Computed values

monoclinic Bi2Sb2S3Te3 (#8), +0.75% [010] uniaxial strain | PET-MAD-S 1.6+D3(BJ) (machine-learned potential) | strain energy: 0.284 meV per atom | uniaxial tensile stress (negative in compression): 0.400 GPa
Ni2PAs (Amm2) | MACE-MPA-0 (machine-learned potential) | volume per atom: 13.6 Å3/atom
AgO4I (I-42m), -0.5% biaxial strain in the (001) plane | MACE-MPA-0+D3(BJ) (machine-learned potential) (remark: doubtful: it relaxed to a cell whose proportions differ from the given one's by over 8%; without LO-TO splitting) | maximum zone-center phonon frequency (no LO-TO splitting): 745 cm-1
orthorhombic Al2LuLaO6 (#51), -2.4% equibiaxial strain in (010) | PBE+D3(BJ) | calculated lowest direct band-gap energy E_dir: 4.224 eV
B2 AlPt | DFT (r2SCAN) | DOS within ~0.2 eV of EF: 0.317 states/eV per atom
orthorhombic VZr (#65) | DFT (r2SCAN) (remark: doubtful) | magnetization M: 0.96 μB/atom
cubic perovskite MoBaO3 (#221), +3% equibiaxial strain in (110) | DFT-PBEsol | calculated electronic band gap: 0.00 eV
InBAsP (Pmn21), -0.8% biaxial strain in the (001) plane | DFT-PBEsol | a: 3.661 angstrom | lattice constant b: 7.537 angstrom | lattice parameter c: 5.360 angstrom | crystal density: 5.198 g/cm3 | mean NN distance: 2.121 angstrom | shortest bond length from In to its first coordination sphere: 2.483 angstrom